{"compound": "4H-SiC", "space_group": "P63mc", "system": "Sc on Si's site next to interstitial H, 4H polytype, charge 0, on the Si site with 4 C at 1.88 to 1.89 Å, atom: Sc with 4 C at 2.10 to 2.16 Å, part of the defect", "method": "r2SCAN ΔSCF", "remark": "such values missed their lab check, which had only other elements", "ΔEB(Sc 2p) relative to Sc_Si (q = -1) [eV]": 1.07, "Sc 2p initial-state CLS vs. Sc_Si (q = -1) [eV]": 1.11, "final-state contribution to the Sc 2p core-level shift relative to Sc on the Si site in charge state -1 [eV]": -0.04}